DFT results

At the Boltzmann equation in PET-MAD, on a structure that the potential relaxed and DFT didn't level, rhombohedral LaNaS₂ [R3̄m] (temperature: 300) shows a Tr(κ_L)/3 at 300 K (BTE, ML interatomic potential) of 2.82 W m⁻¹ K⁻¹, a lattice contribution to the thermal conductivity at 300 K, maximum over all directions (Boltzmann transport, machine-learnt potential) of 3.40 W m⁻¹ K⁻¹, a MLIP-BTE phonon thermal conductivity at 300 K, minimised over all directions of 1.65 W m⁻¹ K⁻¹, a max/min LTC anisotropy at 300 K (MLIP-BTE) of 2.06, a direction-averaged LTC in the isotopically pure limit at 300 K (MLP-based phonon BTE) of 2.82 W m⁻¹ K⁻¹ and a mean frequency-normalised phonon linewidth at 300 K from MLIP-based Boltzmann transport of 3.0 %.
At the Boltzmann equation in PET-MAD, on a structure that the potential relaxed and DFT didn't level, orthorhombic AlNaK₂P₂ [Ibam] (temperature: 300) shows a Tr(κ_L)/3 at 300 K (BTE, ML interatomic potential) of 2.73 W m⁻¹ K⁻¹, a lattice contribution to the thermal conductivity at 300 K, maximum over all directions (Boltzmann transport, machine-learnt potential) of 3.91 W m⁻¹ K⁻¹, a MLIP-BTE phonon thermal conductivity at 300 K, minimised over all directions of 1.60 W m⁻¹ K⁻¹, a max/min LTC anisotropy at 300 K (MLIP-BTE) of 2.44, a direction-averaged LTC in the isotopically pure limit at 300 K (MLP-based phonon BTE) of 2.74 W m⁻¹ K⁻¹ and a mean frequency-normalised phonon linewidth at 300 K from MLIP-based Boltzmann transport of 1.9 %.
At the Boltzmann equation in PET-MAD, on a structure that the potential relaxed and DFT didn't level, trigonal PbAs₂O₆ [P3̄1m] (temperature: 300) shows a Tr(κ_L)/3 at 300 K (BTE, ML interatomic potential) of 7.80 W m⁻¹ K⁻¹, a lattice contribution to the thermal conductivity at 300 K, maximum over all directions (Boltzmann transport, machine-learnt potential) of 10.17 W m⁻¹ K⁻¹, a MLIP-BTE phonon thermal conductivity at 300 K, minimised over all directions of 3.05 W m⁻¹ K⁻¹, a max/min LTC anisotropy at 300 K (MLIP-BTE) of 3.33, a direction-averaged LTC in the isotopically pure limit at 300 K (MLP-based phonon BTE) of 7.82 W m⁻¹ K⁻¹ and a mean frequency-normalised phonon linewidth at 300 K from MLIP-based Boltzmann transport of 1.2 %.
At the Boltzmann equation in PET-MAD, on a structure that the potential relaxed and DFT didn't level, trigonal La₄O₅S [P3̄m1] (temperature: 300) shows a Tr(κ_L)/3 at 300 K (BTE, ML interatomic potential) of 2.56 W m⁻¹ K⁻¹, a lattice contribution to the thermal conductivity at 300 K, maximum over all directions (Boltzmann transport, machine-learnt potential) of 2.87 W m⁻¹ K⁻¹, a MLIP-BTE phonon thermal conductivity at 300 K, minimised over all directions of 1.96 W m⁻¹ K⁻¹, a max/min LTC anisotropy at 300 K (MLIP-BTE) of 1.46, a direction-averaged LTC in the isotopically pure limit at 300 K (MLP-based phonon BTE) of 2.57 W m⁻¹ K⁻¹ and a mean frequency-normalised phonon linewidth at 300 K from MLIP-based Boltzmann transport of 3.5 %.
At the Boltzmann equation in PET-MAD, on a structure that the potential relaxed and DFT didn't level, AcBrCl2 [Cmcm] (temperature: 300) shows a Tr(κ_L)/3 at 300 K (BTE, ML interatomic potential) of 1.37 W m⁻¹ K⁻¹, a lattice contribution to the thermal conductivity at 300 K, maximum over all directions (Boltzmann transport, machine-learnt potential) of 1.52 W m⁻¹ K⁻¹, a MLIP-BTE phonon thermal conductivity at 300 K, minimised over all directions of 1.14 W m⁻¹ K⁻¹, a max/min LTC anisotropy at 300 K (MLIP-BTE) of 1.33, a direction-averaged LTC in the isotopically pure limit at 300 K (MLP-based phonon BTE) of 1.38 W m⁻¹ K⁻¹ and a mean frequency-normalised phonon linewidth at 300 K from MLIP-based Boltzmann transport of 3.5 %.
At the Boltzmann equation in PET-MAD (on a structure that the potential relaxed and DFT didn't) level, trigonal Ga₂Bi₂Te₅ [P3̄m1] (temperature: 300) shows a Tr(κ_L)/3 at 300 K (BTE, ML interatomic potential) of 2.80 W m⁻¹ K⁻¹, a lattice contribution to the thermal conductivity at 300 K, maximum over all directions (Boltzmann transport, machine-learnt potential) of 4.20 W m⁻¹ K⁻¹, a MLIP-BTE phonon thermal conductivity at 300 K, minimised over all directions of 0.20 W m⁻¹ K⁻¹, a max/min LTC anisotropy at 300 K (MLIP-BTE) of 27.79, a direction-averaged LTC in the isotopically pure limit at 300 K (MLP-based phonon BTE) of 2.90 W m⁻¹ K⁻¹ and a mean frequency-normalised phonon linewidth at 300 K from MLIP-based Boltzmann transport of 1.7 %.
At the Boltzmann equation in PET-OMat, on a structure that the potential relaxed and DFT didn't level, trigonal Cd₂BaP₂ [P3̄m1] (temperature: 300) shows a Tr(κ_L)/3 at 300 K (BTE, ML interatomic potential) of 3.55 W m⁻¹ K⁻¹, a lattice contribution to the thermal conductivity at 300 K, maximum over all directions (Boltzmann transport, machine-learnt potential) of 3.76 W m⁻¹ K⁻¹, a MLIP-BTE phonon thermal conductivity at 300 K, minimised over all directions of 3.13 W m⁻¹ K⁻¹, a max/min LTC anisotropy at 300 K (MLIP-BTE) of 1.20, a direction-averaged LTC in the isotopically pure limit at 300 K (MLP-based phonon BTE) of 3.64 W m⁻¹ K⁻¹ and a mean frequency-normalised phonon linewidth at 300 K from MLIP-based Boltzmann transport of 1.8 %.
According to Boltzmann equation in PET-MAD, on a structure that the potential relaxed and DFT didn't, cubic SrBr₂ [Fm3̄m] (temperature: 300) has a Tr(κ_L)/3 at 300 K (BTE, ML interatomic potential) of 1.72 W m⁻¹ K⁻¹, a lattice contribution to the thermal conductivity at 300 K, maximum over all directions (Boltzmann transport, machine-learnt potential) of 1.72 W m⁻¹ K⁻¹, a MLIP-BTE phonon thermal conductivity at 300 K, minimised over all directions of 1.72 W m⁻¹ K⁻¹, a max/min LTC anisotropy at 300 K (MLIP-BTE) of 1.00, a direction-averaged LTC in the isotopically pure limit at 300 K (MLP-based phonon BTE) of 1.72 W m⁻¹ K⁻¹ and a mean frequency-normalised phonon linewidth at 300 K from MLIP-based Boltzmann transport of 7.0 %.
According to Boltzmann equation in PET-MAD, on a structure that the potential relaxed and DFT didn't, rhombohedral CaNaI₃ [R3̄] (temperature: 300) has a Tr(κ_L)/3 at 300 K (BTE, ML interatomic potential) of 0.59 W m⁻¹ K⁻¹, a lattice contribution to the thermal conductivity at 300 K, maximum over all directions (Boltzmann transport, machine-learnt potential) of 0.60 W m⁻¹ K⁻¹, a MLIP-BTE phonon thermal conductivity at 300 K, minimised over all directions of 0.57 W m⁻¹ K⁻¹, a max/min LTC anisotropy at 300 K (MLIP-BTE) of 1.05, a direction-averaged LTC in the isotopically pure limit at 300 K (MLP-based phonon BTE) of 0.59 W m⁻¹ K⁻¹ and a mean frequency-normalised phonon linewidth at 300 K from MLIP-based Boltzmann transport of 6.3 %.
At the Boltzmann equation in PET-MAD, on a structure that the potential relaxed and DFT didn't level, LuRh3O6 [C2/m] (temperature: 300) shows a Tr(κ_L)/3 at 300 K (BTE, ML interatomic potential) of 18.69 W m⁻¹ K⁻¹, a lattice contribution to the thermal conductivity at 300 K, maximum over all directions (Boltzmann transport, machine-learnt potential) of 27.98 W m⁻¹ K⁻¹, a MLIP-BTE phonon thermal conductivity at 300 K, minimised over all directions of 6.88 W m⁻¹ K⁻¹, a max/min LTC anisotropy at 300 K (MLIP-BTE) of 4.06, a direction-averaged LTC in the isotopically pure limit at 300 K (MLP-based phonon BTE) of 18.70 W m⁻¹ K⁻¹ and a mean frequency-normalised phonon linewidth at 300 K from MLIP-based Boltzmann transport of 0.9 %.
At the Boltzmann equation in PET-MAD, on a structure that the potential relaxed and DFT didn't level, orthorhombic Cu₂Sr₂Li₃N₃ [Cmmm] (temperature: 300) shows a Tr(κ_L)/3 at 300 K (BTE, ML interatomic potential) of 10.12 W m⁻¹ K⁻¹, a lattice contribution to the thermal conductivity at 300 K, maximum over all directions (Boltzmann transport, machine-learnt potential) of 19.27 W m⁻¹ K⁻¹, a MLIP-BTE phonon thermal conductivity at 300 K, minimised over all directions of 3.27 W m⁻¹ K⁻¹, a max/min LTC anisotropy at 300 K (MLIP-BTE) of 5.89, a direction-averaged LTC in the isotopically pure limit at 300 K (MLP-based phonon BTE) of 10.40 W m⁻¹ K⁻¹ and a mean frequency-normalised phonon linewidth at 300 K from MLIP-based Boltzmann transport of 2.0 %.
At the Boltzmann equation in PET-MAD, on a structure that the potential relaxed and DFT didn't level, trigonal CdAs₂O₆ [P3̄1m] (temperature: 300) shows a Tr(κ_L)/3 at 300 K (BTE, ML interatomic potential) of 12.27 W m⁻¹ K⁻¹, a lattice contribution to the thermal conductivity at 300 K, maximum over all directions (Boltzmann transport, machine-learnt potential) of 14.76 W m⁻¹ K⁻¹, a MLIP-BTE phonon thermal conductivity at 300 K, minimised over all directions of 7.31 W m⁻¹ K⁻¹, a max/min LTC anisotropy at 300 K (MLIP-BTE) of 2.02, a direction-averaged LTC in the isotopically pure limit at 300 K (MLP-based phonon BTE) of 12.46 W m⁻¹ K⁻¹ and a mean frequency-normalised phonon linewidth at 300 K from MLIP-based Boltzmann transport of 0.9 %.
At the Boltzmann equation in PET-MAD, on a structure that the potential relaxed and DFT didn't level, TlCuSnS3 [P-31m] (temperature: 300) shows a Tr(κ_L)/3 at 300 K (BTE, ML interatomic potential) of 0.97 W m⁻¹ K⁻¹, a lattice contribution to the thermal conductivity at 300 K, maximum over all directions (Boltzmann transport, machine-learnt potential) of 1.19 W m⁻¹ K⁻¹, a MLIP-BTE phonon thermal conductivity at 300 K, minimised over all directions of 0.54 W m⁻¹ K⁻¹, a max/min LTC anisotropy at 300 K (MLIP-BTE) of 2.23, a direction-averaged LTC in the isotopically pure limit at 300 K (MLP-based phonon BTE) of 0.99 W m⁻¹ K⁻¹ and a mean frequency-normalised phonon linewidth at 300 K from MLIP-based Boltzmann transport of 4.2 %.
At the Boltzmann equation in PET-MAD, on a structure that the potential relaxed and DFT didn't level, tetragonal AgRbO [I4/mmm] (temperature: 300) shows a Tr(κ_L)/3 at 300 K (BTE, ML interatomic potential) of 1.83 W m⁻¹ K⁻¹, a lattice contribution to the thermal conductivity at 300 K, maximum over all directions (Boltzmann transport, machine-learnt potential) of 1.88 W m⁻¹ K⁻¹, a MLIP-BTE phonon thermal conductivity at 300 K, minimised over all directions of 1.73 W m⁻¹ K⁻¹, a max/min LTC anisotropy at 300 K (MLIP-BTE) of 1.08, a direction-averaged LTC in the isotopically pure limit at 300 K (MLP-based phonon BTE) of 1.84 W m⁻¹ K⁻¹ and a mean frequency-normalised phonon linewidth at 300 K from MLIP-based Boltzmann transport of 3.0 %.
According to Boltzmann equation in PET-MAD, on a structure that the potential relaxed and DFT didn't, rhombohedral Os₃Ti₂Sb₂ [R3m] (temperature: 300) has a Tr(κ_L)/3 at 300 K (BTE, ML interatomic potential) of 9.82 W m⁻¹ K⁻¹, a lattice contribution to the thermal conductivity at 300 K, maximum over all directions (Boltzmann transport, machine-learnt potential) of 10.80 W m⁻¹ K⁻¹, a MLIP-BTE phonon thermal conductivity at 300 K, minimised over all directions of 7.86 W m⁻¹ K⁻¹, a max/min LTC anisotropy at 300 K (MLIP-BTE) of 1.37, a direction-averaged LTC in the isotopically pure limit at 300 K (MLP-based phonon BTE) of 9.94 W m⁻¹ K⁻¹ and a mean frequency-normalised phonon linewidth at 300 K from MLIP-based Boltzmann transport of 0.6 %.
According to Boltzmann equation in PET-MAD, on a structure that the potential relaxed and DFT didn't, orthorhombic ZnMgBaS₃ [Cmcm] (temperature: 300) has a Tr(κ_L)/3 at 300 K (BTE, ML interatomic potential) of 1.76 W m⁻¹ K⁻¹, a lattice contribution to the thermal conductivity at 300 K, maximum over all directions (Boltzmann transport, machine-learnt potential) of 2.42 W m⁻¹ K⁻¹, a MLIP-BTE phonon thermal conductivity at 300 K, minimised over all directions of 1.30 W m⁻¹ K⁻¹, a max/min LTC anisotropy at 300 K (MLIP-BTE) of 1.86, a direction-averaged LTC in the isotopically pure limit at 300 K (MLP-based phonon BTE) of 1.78 W m⁻¹ K⁻¹ and a mean frequency-normalised phonon linewidth at 300 K from MLIP-based Boltzmann transport of 3.9 %.